* Co2PtNi3 in R-3m, (0001) surface, 12.4 Å film: PBEsol+DMFT calculated energy band gap 0.0 eV